At the GGA-PBEsol level, the (100) surface of Pb4SnS5 (space group I4/m) (9.3 Å film) (remark: doubtful: the cells may differ in a second way, such as a distortion that only some of them made, so their differences needn't come from the stated change) shows a surface energy γ of 0.35 J/m2.